LaSbO4 in C2/c, (001) surface, 6.1 Å film / optB88-vdW / electron affinity 3.58 eV
NbWTe₄ in No. 164, neutral missing tellurium atom (v_Te) (site 4 of 4), 48 atoms per supercell / mBEEF (remark: doubtful: the cells may differ in a second way, such as a distortion that only some of them made, so their differences needn't come from the stated change) / DOS near E<sub>F</sub> (about ±0.4 eV) 0.325 states/eV per atom
Ti<sub>2</sub>In<sub>3</sub> in P4/m, no. 83, (100)-oriented surface, 10.1 Å film / r2SCAN+SOC (remark: doubtful: it includes the strain energy of another functional's geometry) / specific surface energy 1.27 J/m²
PtPd<sub>3</sub>Sb in C2/m, no. 12 / PBEsol / DOS near E<sub>F</sub> (about ±0.4 eV) 0.663 states/eV per atom
Au<sub>4</sub>FBr<sub>3</sub> in Cmm2, no. 35, neutral Au vacancy (next to 1 F), 32-atom cell, from the pure elements / TM (remark: doubtful: it includes the strain energy of another functional's geometry) / defect formation energy -0.16 eV
MoInO<sub>4</sub> in I4<sub>1</sub>md, no. 109 / r²SCAN / formation energy from the elements -1.95 eV per atom
Sn2Si6C2Ge5P in Cm, far pair / AM05 / DOS near E<sub>F</sub> (about ±0.4 eV) 0.167 states/eV per atom
TlSe-type KInS<sub>2</sub> in I4/mcm, no. 140, (100)-oriented surface, 15.4 Å film / r²SCAN / specific surface energy 0.25 J/m²
ScZnSn in Pnma, no. 62, (010)-oriented surface, 4.3 Å film / PBEsol / calculated VBM–CBM gap 0.00 eV
Mg<sub>2</sub>Al<sub>2</sub>Se<sub>3</sub>Te<sub>2</sub> in P-3m1, no. 164, 2D sheet, 2 layers / HISS / electron affinity 2.92 eV
La<sub>3</sub>Se<sub>2</sub>S in P-3m1, no. 164, neutral La vacancy (next to 6 Se), 24-atom cell / r²SCAN / average outward displacement of the defect's nearest neighbors 0.007 angstrom / maximum host-atom displacement 0.035 angstrom
ZrMoSeTe<sub>3</sub> in P3m1, no. 156 / optB86b-vdW / DOS near E<sub>F</sub> (about ±0.4 eV) 0.399 states/eV per atom
Pt<sub>7</sub>Ag<sub>6</sub> in R-3m, no. 166, (10-11)-oriented surface, 13.5 Å film / r²SCAN / DOS near E<sub>F</sub> (about ±0.2 eV) 0.538 states/eV per atom
Ta<sub>3</sub>Ru<sub>4</sub>Al in P4/mmm, no. 123, (110)-oriented surface, 6.5 Å film / r2SCAN+SOC / calculated VBM–CBM gap 0.00 eV
ordered Rb<sub>0.2</sub>K<sub>0.8</sub>F in C2/m, no. 12 / LDA (remark: doubtful: it includes the strain energy of another functional's geometry) / formation energy from the elements -2.88 eV per atom
Cr2Rh3Zn in P4/mmm / PBEsol / volume 13.2 Å³ per atom
Rb2PdF3Br in Amm2, (110) surface, 3.6 Å film / vdW-DF-C09 (remark: doubtful: the cells may differ in a second way, such as a distortion that only some of them made, so their differences needn't come from the stated change) / ionization energy 4.95 eV
HfGe in Fm-3m, (001) surface, 10.7 Å film / r²SCAN / specific surface energy 1.00 J/m²
CaYLuO<sub>4</sub> in Cmc2<sub>1</sub>, no. 36 / PBEsol / volume 13.5 Å³ per atom
beta-HgB<sub>4</sub>O<sub>7</sub>, Si-on-B substitution (site 2 of 2), 1 in 16 / PET-OMAD-S (machine-learned potential) / ΔE<sub>sub</sub> -0.26 eV
Tl<sub>2</sub>ZnF<sub>4</sub> in I4/mmm, no. 139 / HSE06 / calculated VBM–CBM gap 4.90 eV
HgZn<sub>3</sub>STe<sub>3</sub> in P3m1, no. 156, (11-20)-oriented surface, 4.2 Å film / HSE12s / calculated VBM–CBM gap 3.19 eV
Zr2BN in Cmcm / HSE06 / DOS near E<sub>F</sub> (about ±0.2 eV) 0.246 states/eV per atom
InAuAs2 in C2/m / optB86b-vdW / DOS near E<sub>F</sub> (about ±0.2 eV) 0.240 states/eV per atom / ⟨v<sub>F</sub>⟩ 8.864 10⁵ m/s